{"compound": "BaMgAsBr", "space_group": "P4/nmm", "method": "PET-OMAD-S (machine-learned potential)", "lowest q = 0 optical phonon frequency ν_opt (minus sign if imaginary) [cm⁻¹]": 44.84}